Experimentally, unstrained CdS (wurtzite, P63mc) has an electron mass of 0.21 m_e (300 K). DFT (PBE) gives cubic CdS (space group F-43m) (ε_biax = -0.75% in the (110) plane) an electron band mass of 0.13 m₀.